Within r²SCAN+SOC, a neutral Zr monovacancy in RhMoZrHf (space group F-43m, no. 216) (32-atom simulation cell) is found to have an electronic density of states near the Fermi level (within about 0.4 eV) of 0.873 states/eV per atom.
Within HSE06+D3(BJ), a neutral Bi monovacancy (site 2 of 2) in Bi<sub>4</sub>InSe<sub>7</sub> (space group P-3m1, no. 164) (36-atom simulation cell) (remark: doubtful: the average over energy may be far from the value at the Fermi level itself, and can even change the other way) is found to have an electronic density of states near the Fermi level (within about 0.4 eV) of 0.322 states/eV per atom.
Within DFT-r2SCAN, a neutral native Pt interstitial in Al<sub>4</sub>NiPt<sub>3</sub>La<sub>2</sub> (space group P-4m2, no. 115) (30-atom simulation cell) is found to have an electronic density of states near the Fermi level (within about 0.4 eV) of 0.624 states/eV per atom.
PtIr<sub>5</sub>Hf<sub>2</sub> (space group Pbam, no. 55) was studied in DFT-r2SCAN, where its electronic density of states near the Fermi level (within about 0.4 eV) equals 0.545 states/eV per atom.
Within HSE12, a neutral Hf monovacancy in Ni<sub>4</sub>TiHf<sub>2</sub>Ge<sub>4</sub> (space group Immm, no. 71) (33-atom simulation cell) is found to have an electronic density of states near the Fermi level (within about 0.4 eV) of 0.313 states/eV per atom.
Y substituting for Pd (site 2 of 2) in D022 TaPd3 (space group I4/mmm) (1 in 27) was studied in DFT-PBEsol, where its electronic density of states near the Fermi level (within about 0.4 eV) equals 0.515 states/eV per atom.
Within rVV10, a neutral Ge monovacancy (site 1 of 3) in Ge<sub>3</sub>Sb<sub>2</sub>Se<sub>2</sub>Te<sub>4</sub> (space group Cm, no. 8) (33-atom simulation cell) is found to have an electronic density of states near the Fermi level (within about 0.4 eV) of 0.342 states/eV per atom.
Within DFT-HSE06, a neutral Hf monovacancy (site 3 of 3) in W<sub>3</sub>Hf<sub>3</sub>C<sub>4</sub>Si<sub>2</sub> (space group P3m1, no. 156) (48-atom simulation cell) (remark: doubtful: the cells may differ in a second way, such as a distortion that only some of them made, so their differences needn't come from the stated change) is found to have an electronic density of states near the Fermi level (within about 0.4 eV) of 0.314 states/eV per atom.
Pt incorporated on the Co sublattice (site 2 of 6) in PdCo<sub>6</sub> (space group P-3m1, no. 164) (8.33% Pt-doped) was studied in vdW-DF, where its electronic density of states near the Fermi level (within about 0.4 eV) equals 1.112 states/eV per atom, its spin polarisation in the vicinity of the Fermi level equals -66.03 %, its total spin moment per cell equals 19.33 μB and its maximum site-projected spin moment equals 1.928 μB.
S incorporated on the N sublattice (next to 6 W) in MoW<sub>2</sub>N<sub>3</sub> (space group P-6m2, no. 187) (1/12 substitution) was studied in DFT-PBEsol, where its electronic density of states near the Fermi level (within about 0.4 eV) equals 0.528 states/eV per atom.
Within DFT-r2SCAN, a neutral Ca monovacancy (site 1 of 2) in AuPt<sub>5</sub>Ca<sub>8</sub> (space group I-4, no. 82) (28-atom simulation cell) is found to have an electronic density of states near the Fermi level (within about 0.4 eV) of 0.366 states/eV per atom.
Within DFT-r2SCAN, neutral antisite Au on the Sc sublattice (next to 4 Au, 4 Pt and 6 Sc) in Au<sub>3</sub>PtSc<sub>4</sub> (space group Pmmm, no. 47) (32-atom simulation cell) is found to have an electronic density of states near the Fermi level (within about 0.4 eV) of 0.591 states/eV per atom.
O incorporated on the N sublattice (site 4 of 4) in Zr<sub>8</sub>N<sub>7</sub> (space group C2/m, no. 12) (1/14 substitution) was studied in DFT-HSE06, where its electronic density of states near the Fermi level (within about 0.4 eV) equals 0.297 states/eV per atom.
Within DFT-PBEsol, Mg substituting for Ti in TiPt7 (space group C2/m) (1 in 4) is found to have an electronic density of states near the Fermi level (within about 0.4 eV) of 0.823 states/eV per atom.
Cu incorporated on the Ir sublattice in Ga<sub>2</sub>Ir<sub>2</sub>LaSr (space group P-3m1, no. 164) (1/8 substitution) was studied in DFT-PBEsol, where its electronic density of states near the Fermi level (within about 0.4 eV) equals 0.576 states/eV per atom.
Within DFT-r2SCAN, a neutral Pd monovacancy in CuNi<sub>2</sub>PdSc<sub>4</sub> (space group R-3m, no. 166) (32-atom simulation cell) is found to have an electronic density of states near the Fermi level (within about 0.4 eV) of 0.684 states/eV per atom.
Within WC, a neutral C monovacancy (next to 4 Mo, 1 Ta and 1 W) in Mo<sub>3</sub>W<sub>2</sub>TaC<sub>3</sub> (space group Cm, no. 8) (27-atom simulation cell) is found to have an electronic density of states near the Fermi level (within about 0.4 eV) of 0.465 states/eV per atom.
Within r²SCAN+rVV10, Ag incorporated on the Cu sublattice in Al<sub>3</sub>CuY<sub>2</sub> (space group P3m1, no. 156) (1/4 substitution) is found to have an electronic density of states near the Fermi level (within about 0.4 eV) of 0.448 states/eV per atom.
Hf substituting for Ta in Ta2Nb2MoP5 (space group P-6m2) (1 in 6) was studied in DFT-PBEsol, where its electronic density of states near the Fermi level (within about 0.4 eV) equals 0.289 states/eV per atom.
Within DFT (LDA), RuBe<sub>2</sub> (space group P6<sub>3</sub>/mmc, no. 194) is found to have an electronic density of states near the Fermi level (within about 0.4 eV) of 0.634 states/eV per atom.
Within DFT (LDA), Bi incorporated on the Hf sublattice in Ni<sub>2</sub>HfSi<sub>2</sub> (space group I4/mmm, no. 139) (1/5 substitution) is found to have an electronic density of states near the Fermi level (within about 0.4 eV) of 0.501 states/eV per atom.
Mn substituting for Mo in MoIr3 (space group P63/mmc) (1 in 6) was studied in TASK, where its electronic density of states near the Fermi level (within about 0.4 eV) equals 0.501 states/eV per atom, its spin polarisation in the vicinity of the Fermi level equals 11.67 %, its total spin moment per cell equals 4.561 μB and its maximum site-projected spin moment equals 4.043 μB.
Within DFT-HSE06, a neutral native N interstitial in La<sub>2</sub>NTe (space group Cccm, no. 66) (32-atom simulation cell) is found to have an electronic density of states near the Fermi level (within about 0.4 eV) of 0.341 states/eV per atom.
Within optB88-vdW, Ir<sub>3</sub>Hf<sub>2</sub>Sc<sub>2</sub> (space group R-3m, no. 166) is found to have an electronic density of states near the Fermi level (within about 0.4 eV) of 0.411 states/eV per atom.
Neutral antisite W on the Ta sublattice in WNb<sub>2</sub>TaC<sub>3</sub> (space group R3m, no. 160) (28-atom simulation cell) was studied in DFT-PBEsol, where its electronic density of states near the Fermi level (within about 0.4 eV) equals 0.430 states/eV per atom.
Within DFT-HSE06, Sn<sub>2</sub>MnZr<sub>3</sub>Hf<sub>3</sub> (space group P31m, no. 157) is found to have an electronic density of states near the Fermi level (within about 0.4 eV) of 0.745 states/eV per atom.
Within DFT-r2SCAN, RuSc<sub>2</sub>Mg<sub>3</sub> (space group P4/mmm, no. 123) is found to have an electronic density of states near the Fermi level (within about 0.4 eV) of 0.419 states/eV per atom.
SnIn<sub>3</sub>Cu<sub>8</sub> (space group Cm, no. 8) was studied in HISS, where its electronic density of states near the Fermi level (within about 0.4 eV) equals 0.146 states/eV per atom.
Gd incorporated on the La sublattice in Ni<sub>9</sub>La<sub>2</sub>Si (space group Cmmm, no. 65) (1/6 substitution) was studied in DFT-PBEsol, where its electronic density of states near the Fermi level (within about 0.4 eV) equals 0.934 states/eV per atom, its spin polarisation in the vicinity of the Fermi level equals 0.89 %, its total spin moment per cell equals 6.904 μB and its maximum site-projected spin moment equals 6.950 μB.
ZrCu4Zn (space group F-43m) was studied in DFT-HSE06, where its electronic density of states near the Fermi level (within about 0.4 eV) equals 0.265 states/eV per atom.
Cd substituting for Si in A15 Mo3Si (space group Pm-3n) (25% Cd) was studied in DFT-r2SCAN, where its electronic density of states near the Fermi level (within about 0.4 eV) equals 0.462 states/eV per atom.
Within vdW-DF3-opt2, Sb substituting for Co in V3Co (space group Pm-3n) (1 in 8) is found to have an electronic density of states near the Fermi level (within about 0.4 eV) of 1.140 states/eV per atom.